Calculated properties

Calculations on a (100)-oriented PtNi₆Zn₂ surface in C2/m, monoclinic (15.1 Å thick film) with DFT-r2SCAN yield a magnetic moment per atom of 0.38 μ_B/atom. With DFT-r2SCAN, we obtain for Fe substituting for In in In2BP3 in I-4m2 (1 in 10) an average of the 4 shortest interatomic distances from the doping site of 2.239 Å and a ΔV/V (per-atom volumes) of -6.584 %. With DFT-HSE06, we obtain for S substituting for C in Al4CO4 in Cmc21 (1 in 4) a calculated largest energy gap near the Fermi level of 2.828 eV and a calculated highest occupied to lowest unoccupied eigenvalue gap of 1.678 eV. Calculations on a neutral Au vacancy (V_Au) (8-fold site) in LaAu₅Ga₂Sn in P4/mmm, tetragonal (36-atom simulation cell) with DFT-HSE06 yield an electronic density of states near the Fermi level (within about 0.4 eV) of 0.334 states/eV per atom. Calculations on Ga₅Al₂As₂Sb₅ in P1, triclinic with LAK yield a calculated largest energy gap near the Fermi level of 0.728 eV and a calculated highest occupied to lowest unoccupied eigenvalue gap of 0.728 eV. Calculations on the (11-20) surface of Co3Zn in P-6m2 (6.3 Å film) with DFT-HSE06 yield a calculated energy band gap of 0.00 eV. Calculations on a slab model of the (11-20) surface of Sr₂BiI (thickness ≈ 10 Å, indices referred to the ordered cell) with DFT-HSE06 yield a calculated lowest direct band-gap energy E_dir of 1.283 eV. With DFT-r2SCAN, we obtain for a neutral In vacancy (V_In) (site 1 of 4) in a sheet of In₂GaTeSe₂ (36-atom simulation cell) (remark: doubtful) a WF of 5.38 eV. With DFT-PBEsol, we obtain for RbLuO₂ in P6₃/mmc, hexagonal (remark: doubtful: two programs disagree under PBEsol) an average electron effective mass of 0.37 mₑ. Calculations on Mg₂BiO₄ in I4₁/amd, tetragonal with DFT-HSE06 yield an electronic density of states near the Fermi level (within about 0.4 eV) of 0.256 states/eV per atom. Calculations on a neutral Cd vacancy (V_Cd) in K₄CdBi₂ in R-3m, rhombohedral (28-atom simulation cell) with DFT-PBEsol (remark: doubtful) yield a total spin magnetic moment of the cell of 0.229 Bohr magnetons and a largest atomic spin magnetic moment of 0.049 Bohr magnetons. Calculations on neutral O at an interstitial site (Oᵢ) in Ti₂In in P6₃/mmc, hexagonal (36-atom simulation cell) with DFT-r2SCAN (remark: doubtful: the cell, or its vacuum, may be too small for this result) yield a maximum host-atom displacement Δr_max of 1.446 Å.